Simulation summary

Li2AlCoO4 in P2/m by GGA-PBEsol → S-wave velocity of the polycrystalline material 4.864 km/s, ΘD (elastic) 803.4 K
MoCaAsO₆ in P312 by vdW-DF2 → density of electronic states g(E) within roughly 0.2 eV on either side of the Fermi level 0.437 states/eV per atom, largest on-site spin moment 0.000 μB
Co-Pt compound CoPt in Pmma by PBEsol+DMFT → largest persistent d-electron local moment in the paramagnet 1.250 μB, largest instantaneous d-shell moment m_inst 1.792 μB, quasiparticle mass renormalisation 2.659
Mg₄Se₃Te in R3m by HSE → computed E_gap 2.43 eV